Simulation summary

r²SCAN with half a core hole gives an O atom (neighbours Ga at 1.81 Å (which has 4 O), Ga at 1.93 Å (5 O), Zn at 1.94 Å (4 O)) in amorphous gallium zinc oxide with an atomic Ga:Zn ratio of 1:1 (sample 2, generated by quenching, no defect introduced, smeared by 1 eV, energy axis anchored to the peak position measured for ZnO) (remark: such values missed their lab check; a learned potential made the glass) an oxygen K-edge XAS onset (0.25 Mb cross-section threshold) of 532.42 eV, a centroid energy of the O K-edge absorption spectrum between 528 and 548 eV of 539.22 eV, an energy position of peak 1 of 3 in the O K-edge X-ray absorption near-edge structure of 534.8 eV, a photon energy of O K-edge absorption peak 2 of 3 of 537.4 eV and an oxygen K-edge NEXAFS peak position (3rd peak out of 3) of 539.0 eV.
LAK with a full core hole on r²SCAN geometries predicts that an O atom (neighbours Ga at 1.84 Å (which has 4 O), Ga at 1.97 Å (5 O), Zn at 2.03 Å (5 O), In at 2.64 Å (5 O); 2.25 Å from the defect) at an O vacancy (charge +2; the missing O was bonded to 1 In and 2 Ga; nearest metals Ga at 2.0 Å, In at 2.6 Å, Zn at 2.8 Å, Ga at 2.8 Å and Ga at 3.2 Å) in a-InGaZnO₄ at a low density of 5.24 g/cm³ (smeared by 1 eV, energy axis anchored to the peak position measured for ZnO) (remark: such values missed their lab check; a learned potential made the glass; includes a lasting rearrangement of the glass) has an oxygen K-edge XAS onset (0.25 Mb cross-section threshold) of 532.13 eV, a centroid energy of the O K-edge absorption spectrum between 528 and 548 eV of 538.69 eV, an energy position of peak 1 of 2 in the O K-edge X-ray absorption near-edge structure of 534.0 eV and a photon energy of O K-edge absorption peak 2 of 2 of 539.9 eV.